Simulation summary

- Y interstitial in a-Si4O5N2, charge state 0, ground-state site in each structural model, averaged over models: HSE06 on r2SCAN geometries (remark: not checked against measurements; a learned potential made the glass; an electronic state is unsure) solution energy (atomic Y reference) -5.57 eV